First-principles data

ωB97X-D3(BJ) predicts that the gas-phase formation of Ru(NH₂NH)Cl(CO)₃ and HCl from RuCl₂(CO)₃ and N₂H₄ by protonolysis has a molar entropy of the transition structure for elementary step 1 of 2 on the singlet PES relative to the separated reactants (298 K, 1 bar) of -173.9 J/(mol K) and a ZPE correction to the TS enthalpy relative to the isolated reactants (singlet surface, step 1 of 2) of 6.9 kJ mol⁻¹.
ωB97X-D3(BJ) predicts that the gas-phase oxygen transfer Ru(CH3)Cp(CO) + N2O → RuO(CH3)Cp(CO) + N2 has a S(TS) − S(reactants) at 298 K and 1 bar, triplet path, step 1 of 2, reactants at infinite separation of -154.3 J/(mol K) and a ΔZPE‡ (triplet path, step 1 of 2, relative to separated reactants) of 2.1 kJ mol⁻¹.
ωB97X-D3(BJ) predicts that the gas-phase ligand-exchange reaction WOCl₄ + Ga(CH₃)₃ → WO(CH₃)Cl₃ + Ga(CH₃)₂Cl has a molar entropy of the transition structure for elementary step 2 of 2 on the singlet PES relative to the separated reactants (298 K, 1 bar) of -188.5 J/(mol K) and a ZPE correction to the TS enthalpy relative to the isolated reactants (singlet surface, step 2 of 2) of 7.1 kJ mol⁻¹.
ωB97X-D3(BJ) gives the gas-phase protolysis Ti(CH3)2Cp2 + HI → Ti(CH3)2CpI + CpH a molar entropy of the transition structure for elementary step 2 of 2 on the singlet PES relative to the separated reactants (298 K, 1 bar) of -139.9 J/(mol K) and a ZPE correction to the TS enthalpy relative to the isolated reactants (singlet surface, step 2 of 2) of 11.4 kJ mol⁻¹.